Computed values

crystal, case, theory, remark, thermodynamic charge-state transition energy (+1/0) measured from the valence band top of 4H-SiC [eV], thermodynamic charge-state transition energy (0/-1) measured from the valence band top of 4H-SiC [eV]
C on Si's site with added H near the interface of nitrided SiO2 on the polar faces of 4H-SiC, "0.7 Å into the 4H-SiC from interface 1, the Si face, (0001), of 4H-SiC against nitrided SiO2", TASK, one site in one model; the passivant doesn't stay bonded at the defect; the same calculation in HSE06 missed its lab check, 1.22, 2.17